Computed values

Compound & Space group & System & Theory & Result \\
\hline
Al$_2$GaPSb$_2$ & P3m1, No. 156 & - & DFT-r2SCAN & formation enthalpy -0.3 eV atom⁻¹ \\
Rb3BAs2 & C2/c & at 4.5 GPa & PBEsol0 & lowest ω$_{opt}$(Γ) (< 0 if imaginary) 44.99 cm-1 \\